Computed values

Task: estimate the PBE+D3(BJ) result for S8 Si2 Sn1 Ti1 (P-42m).
Answer: energy of mixing from SnSiS4 and TiSiS4 in the P-4m2 structure 7.280 meV/atom

Task: estimate the PBE+D3(BJ) result for Ti3SnSi4S16 (I-4m2) (remark: doubtful: the cell and its end members may not have kept one structure).
Answer: energy of mixing from SnSiS4 and TiSiS4 in the P-4m2 structure 2.186 meV/atom